DFT results

Compound; System; Functional; Remark; Result
α-quartz SiO2(0001) with 9.7 geminal silanols per nm², after adding 2.8 HF per nm²; one impact of a neutral 25 eV Ar atom, incident along the normal, on a line that passes 1.49 Å from H 2.4 Å above the top and 1.65 Å from O 1.6 Å above the top, slab at 0 K; r2SCAN molecular dynamics; "not checked against measurements; the total energy wasn't well conserved; one trajectory, not a mean"; "kinetic energy Ek of Ar after scattering from the surface 1.02 eV; scattered Ar energy normalized to its incident energy 4.1 %; kinetic energy of the H2O (loose before the impact) ejected from the front (the lower of its 2 distinct values) 0.19 eV; kinetic energy of the H2O (loose before the impact) ejected from the front (the higher of its 2 distinct values) 0.33 eV; rotational and vibrational kinetic energy of the H2O (loose before the impact) ejected from the front (as it comes clear, the lower of its 2 distinct values) 0.07 eV; rotational and vibrational kinetic energy of the H2O (loose before the impact) ejected from the front (as it comes clear, the higher of its 2 distinct values) 0.14 eV"
H-saturated (2×1) dimer surface of Si(100), one H per dimer atom, after 3.4 nm⁻² of H→F exchange; one impact of a neutral 25 eV Ar atom, normal incidence, impact parameter 1.44 Å to F (1.5 Å above the top) and 1.75 Å to Si (at the top), slab at 0 K; r2SCAN molecular dynamics; "not checked against measurements; one trajectory, not a mean"; "kinetic energy Ek of Ar after scattering from the surface 4.40 eV; scattered Ar energy normalized to its incident energy 17.6 %; angle of reflection θr of Ar relative to the normal 14 °; lab-frame scattering angle of reflected Ar w.r.t. its incident direction 166 °"